DFT results

When InBiSe2 (R3m) (+0.5% uniaxial strain along [1-100]) is calculated with LDA (remark: doubtful: the k-points may have missed a band edge, or a crossing of bands), the electron effective mass is 0.19 m0.
When PdS2Br6 (P-1, no. 2) (under an applied pressure of 8 GPa) is calculated with rev-vdW-DF2, the electron effective mass is 0.34 m0.